crystal  space group  functional  density [g cm⁻³]
V5S4  I4/m  DFT (r2SCAN)  5.04